Computed values

We ran r2SCAN on BaCaYSbO6 (F-43m) and found that its mean electron mass is 0.40 m_e. When BaCuScTeS2 (Cmcm) is calculated with r2SCAN+rVV10, the mean electron mass is 0.83 m_e. When SmTbO2Te (I4mm) is calculated with r2SCAN, the mean electron mass is 2.40 m_e. When K2TiSi6O15 (P-1) is calculated with r2SCAN, the mean electron mass is 46.00 m_e. When Li2CaUSe4 (P2/m) is calculated with r2SCAN, the mean electron mass is 3.10 m_e. We ran r2SCAN+U+rVV10 on K3Tl3MnBr8 (R-3m) and found that its mean electron mass is 1.00 m_e. We ran r2SCAN+U on BaMgNiF6 (P-31c) and found that its mean electron mass is 32.00 m_e. We ran r2SCAN+rVV10 on Au4AtCl3 (Cmm2) and found that its mean electron mass is 0.82 m_e. When CdIn2Se3S (P1) is calculated with r2SCAN+rVV10, the mean electron mass is 0.17 m_e. We ran r2SCAN+rVV10 on C21H14BrClN2 (P-1) and found that its mean electron mass is 6.90 m_e. When Tl3Y2NpS6 (C2/m) is calculated with r2SCAN+rVV10, the mean electron mass is 1.20 m_e. When NiMnO2(OH) (Cmc21) is calculated with r2SCAN+U, the mean electron mass is 1.90 m_e. We ran r2SCAN on CsPb(BF4)3 (Cm) and found that its mean electron mass is 4.10 m_e. We ran r2SCAN+rVV10 on Lu(OH)2Br (P2_1/m) and found that its mean electron mass is 1.10 m_e. When La5Ge3N9 (Aea2) is calculated with r2SCAN, the mean electron mass is 2.10 m_e. When K3Ce2YO6 (C2/m) is calculated with r2SCAN+U, the mean electron mass is 0.82 m_e.